According to r²SCAN, half-Heusler MgPtSn has a resistivity ρ at 300 K of 7.1 μΩ·cm.
According to PBEsol, tetragonal LiYSb2 (P4/nmm) has a resistivity ρ at 300 K of 25.3 μΩ·cm.
According to r²SCAN, tetragonal SrCuGe3 (I4mm) has a resistivity ρ at 300 K of 15.7 μΩ·cm.
At the r²SCAN level, B19 WIr (Pmma) shows a resistivity ρ at 300 K of 11.8 μΩ·cm.
According to r²SCAN, tetragonal LaPd2P2 (I4/mmm) has a resistivity ρ at 300 K of 28.9 μΩ·cm.
According to PBEsol, hexagonal HfVGaC (P-6m2) has a resistivity ρ at 300 K of 55.0 μΩ·cm.
According to r²SCAN, tetragonal ScCu2Si2 (I4/mmm) has a resistivity ρ at 300 K of 9.9 μΩ·cm.
According to PBEsol, hexagonal Mg3Ti2B10 (P6/mmm) has a resistivity ρ at 300 K of 8.1 μΩ·cm.
At the r²SCAN level, tetragonal Pt2CuIn (I4/mmm) shows a resistivity ρ at 300 K of 3.7 μΩ·cm.
At the PBEsol level, tetragonal SrRh2P2 (I4/mmm) shows a resistivity ρ at 300 K of 34.0 μΩ·cm.
At the PBEsol level, tetragonal ThBiPo (P4/nmm) shows a resistivity ρ at 300 K of 21.2 μΩ·cm.
According to r²SCAN, cubic La3AlBr3 (Pm-3m) has a resistivity ρ at 300 K of 31.7 μΩ·cm.